DFT results

C-type yttrium sesquioxide, substitutional F on the O site, charge 0, spin 1/2, about C1 symmetry, nucleus: Y with 6 O at 2.24 to 2.37 Å, 3.72 Å from the atom with the most spin
functional: DD-PBE0 on HSE06 geometries
remark: hardly checked against measurements for such a metal; this charge is never the stable one; the orbital term is left out, and may be large; the isotropic part lacks core polarization
isotropic ⁸⁹Y hyperfine coupling a: -21.3 MHz
axial ⁸⁹Y hyperfine coupling b (A∥ = a + 2b): -2.74 MHz

interstitial hydrogen close to the interface of o-Hf$_{0.5}$Zr$_{0.5}$O$_{2}$(100) with amorphous SiO$_{2}$, z = 2.7 Å into a-SiO$_{2}$ (z = 0 at interface 2), nearest bonded atoms 1 O at q = +1, 1 Si and 1 Zr at q = -1
functional: HISS
remark: one site in one model; shallow levels aren't counted; its depth differs with its charge
stable charge with the Fermi level at the VBM of orthorhombic Hf0.5Zr0.5O2: 1 e
stable charge with the Fermi level at the CBM of orthorhombic Hf0.5Zr0.5O2: -1 e

TiC (titanium(IV) carbide) (space group Fm$\bar{3}$m), V_Ti–H complex, H coordination: 5 Ti, host C off-site
functional: DFT-r2SCAN
Bader charge of H: -0.65 e
Bader volume of H: 7.2 Å³

monoclinic HfO2 (space group P21/c), interstitial Mo, charge +3, spin 1/2, about C1 symmetry, nucleus: Hf with 7 O at 2.04 to 2.25 Å, 3.87 Å from the atom with the most spin
functional: DFT-HSE06
net spin on the atom (in its Voronoi cell): 0.003 electrons
net d spin on the atom (in its PAW sphere): 0.002 electrons

alpha-aluminum(III) oxide, substitutional Pd on the Al site, M$_{tot}$ = 0 μ_B at q = +1, M$_{tot}$ = 1 μ_B at q = 0
functional: DFT-r2SCAN
remark: this method missed its lab check
transition level above valence band (+1/0): 2.34 eV
transition level below conduction band (+1/0): 4.81 eV

Cu (copper) (space group Fm$\bar{3}$m), freestanding 1.86-nm-thick (111)-oriented thin film, 9 atomic planes, ordered array of 9 H adatoms per nm² on the upper surface, at 300 K, current flow in the [10$\bar{1}$] direction
functional: RPBE on rescaled r²SCAN geometries
remark: not checked against measurements
ballistic conductance per width: 18.7 G₀/nm
ballistic conductance per cross-sectional area: 0.757 ×10¹⁵ S/m²
ratio to the bulk's ballistic conductance per area: 0.677
ratio to the bulk's conductivity (at the same constant relaxation time): 0.507
ratio to the clean film's ballistic conductance (along the same crystal direction): 0.671

TS2 (Si–N hydrolysis by H2O, SiCN model cluster Si(NH$_{2}$)$_{3}$-N(CH$_{3}$)$_{2}$, aqueous phase), 3 further explicit waters, in pure water, associative path; at this point: Si-N breaks
functional: B3LYP-D4/C-PCM
Si-N distance (bond to the leaving group): 2.712 Å
magnitude of the imaginary frequency: 50 cm-1

CH$_{2}$CHCH* dissociation to C$_{2}$H$_{2}$* + CH$_{2}$* on CoSi$_{2}$(111)-Si
functional: harmonic transition-state theory on RPBE//rev-vdW-DF2
log10 of the forward rate constant in s⁻¹ (200 °C): 3.0
log10 of the forward rate constant in s⁻¹ (300 °C): 4.8
log10 of the forward rate constant in s⁻¹ (400 °C): 6.0
log10 of the backward rate constant in s⁻¹ (300 °C, per site at unit coverages): 4.7